Computed values

Crystal & Space group & Theory & Mean atomic volume [A^3/atom] \\
\hline
Zr2NbBi & P4/mmm & r2SCAN & 22 \\
Ga₂Sc₆O & #225 & SCAN+rVV10 & 18 \\